Simulation summary

(101)-oriented alpha-cristobalite SiO2 with 4.9 Q3 Si-OH surface sites per nm², loss peak (mostly the O-H stretch of weakly hydrogen-bonded OH bonded to Si; the lower in wavenumber of 2 such) in the infrared difference spectrum (after less before, reacting groups only, field normal to the surface, 20 cm-1 line width) of the step O-HfCl3* + NH3 → O-HfCl2(NH2)* + HCl (earlier: HfCl4 binds at O-H and loses Cl as HCl), 1.6 nm² cell by r2SCAN+rVV10 (remark: such values missed their lab check in r2SCAN+rVV10; the product may have lower forms) → vibrational frequency in the harmonic approximation 3634 cm^-1
Si (elemental silicon), N_{i}-H_{i}, charge 0, C1 symmetry, local vibrational mode: the highest of 4, mainly a stretch of N-H by RPBE at r2SCAN's lattice (remark: the structure may be metastable in r2SCAN) → ω_harm (64-site cell, 1 k-point) 3305 cm^-1
monoclinic HfO2 in P21/c, interstitial C, charge +2, C1 symmetry, local vibrational mode: the 2nd highest of 3, an asymmetric O-C-O stretch by HSE06 at r2SCAN's lattice (remark: its lab check passed, but had no case like this) → vibrational frequency in the harmonic approximation 1232 cm^-1
hydroxylated α-Al2O3(0001) slab bearing 15.3 bridging OH per square nanometer of surface, band of the bend of OH bonded to two Al and Hf (the higher in wavenumber of 2 such; 2 modes per cell) at the reacting site before the step O-HfCl3* + H2O → O-HfCl2(OH)* + HCl (earlier: HfCl4 binds at O-H and loses Cl as HCl), 1.4 nm² cell by rev-vdW-DF2 (remark: such values missed their lab check in r2SCAN+rVV10) → intensity-weighted band centre (harmonic) 1090 cm^-1
clean Si0.75Ge0.25(001)-2×1, band of the symmetric Si-Cl stretch of Cl bonded to Si (mixed with the Si-Si stretch of SiH bonded to two Cl and Si; one mode per cell) at the reacting site after the step SiH2Cl2(g) → SiHCl2* + H* (at the two atoms of one dimer (bare Si and bare Si)), 2.4 nm² cell by PBEsol (remark: the product may have lower forms) → vibrational frequency in the harmonic approximation 523 cm^-1
HfZrO4 in Pc, Y on Zr's site next to interstitial H, polar orthorhombic phase, Hf and Zr in alternate (001) planes, charge 0, C1 symmetry, local vibrational mode: the highest of 3, mainly a stretch of O-H by r2SCAN → vibrational frequency in the harmonic approximation 3574 cm^-1, harmonic vibrational frequency of the deuterated defect (H → D) 2599 cm^-1, ω_harm (¹⁶O→¹⁸O, one O at 0.97 Å from defect H) 3563 cm^-1
otherwise H-covered 3C-SiC(001)-2×1, loss peak (mostly the Si-H stretch of SiH bonded to two C and Si) in the infrared difference spectrum (after less before, reacting groups only, field normal to the surface, 20 cm-1 line width) of the step C2H2(g) → C2H2* (at the two atoms of one dimer (bare Si and bare Si)), 1.5 nm² cell by r2SCAN+rVV10 (remark: the product may have lower forms) → vibrational frequency in the harmonic approximation 2214 cm^-1
β-Si3N4(0001) covered with NH2 (6.0 nm⁻²) and NH (6.0 nm⁻²), band of the antisymmetric N-H stretch of hydrogen-bonded NH2 bonded to Si (one mode per cell) at the reacting site after the step N-H* + Hf(MeCp)2Me(OMe) → N-Hf(MeCp)2(OMe)* + CH4, 1.5 nm² cell by PBEsol (remark: such values missed their lab check in r2SCAN+rVV10; the product may have lower forms) → vibrational frequency in the harmonic approximation 3507 cm^-1
2H-WSe2 in P63/mmc, O on Se's site next to a vacancy of W, 2H polytype, at the measured lattice, charge 0, Cs symmetry, local vibrational mode: the highest of 4 by RPBE (remark: the ground state's spin is unsure) → vibrational frequency in the harmonic approximation 578 cm^-1
gaseous SnHI2⁻, singlet, anion of: hydridodiiodotin by ωB97X-D3(BJ) → harmonic vibrational frequency of mode 1 of 6 (ascending order) 49 cm^-1, harmonic vibrational frequency of mode 2 of 6 (ascending order) 166 cm^-1, harmonic vibrational frequency of mode 3 of 6 (ascending order) 173 cm^-1, harmonic vibrational frequency of mode 4 of 6 (ascending order) 524 cm^-1, harmonic vibrational frequency of mode 5 of 6 (ascending order) 547 cm^-1, harmonic vibrational frequency of mode 6 of 6 (ascending order) 1680 cm^-1
m-zirconium(IV) oxide, Mg_{Zr}-C_{O}, charge +2, at a 3-fold site of O, C1 symmetry, local vibrational mode: the 2nd highest of 3, mainly a stretch of O-C by PBEsol at r2SCAN's lattice (remark: its lab check passed, but had no case like this) → vibrational frequency in the harmonic approximation 1108 cm^-1
rutile TiO2 in P42/mnm, interstitial H next to interstitial H, charge +2, C1 symmetry, local vibrational mode: the highest of 4, mainly a stretch of O-H by RPBE at r2SCAN's lattice (remark: the perfect host has unstable modes in r2SCAN) → vibrational frequency in the harmonic approximation 3429 cm^-1